Simulation summary

crystal  case  method  remark  thermodynamically stable charge state across the entire band gap of Si [e]
model 2 of the SiO2/Si(001) interface  Si dangling bond (backed by three Si, a centre of the Pb family) with added H near the interface, 1.3 Å into the Si from interface 2  hybrid DFT (HSE06)  one site in one model; shallow levels aren't counted; a lower structure may be missing  0.00
silicon dangling bond with three silicon neighbors after fluorine addition, close to the interface of HfSiO4 with Si(001)  0.6 Å into the Si from interface 2, the lower (001) face of Si against HfSiO4  hybrid DFT (HSE06)  one site in one model; shallow levels aren't counted; a lower structure may be missing  0.00